Simulation summary

## wurtzite GaN in P63mc, P on N's site next to interstitial F, net spin 1 μB at charge 0 and 0 μB at charge -1
DFT-HSE06 results
remark: one charge is never the lowest (negative U); such barriers missed their lab check, and real ones can be far lower
classical barrier for electron capture at charge state 0 (configuration-coordinate diagram): 0.21 eV
Marcus electron-capture barrier, q = 0: 0.41 eV
Marcus-theory energy barrier to hole capture, initial charge -1: 0.04 eV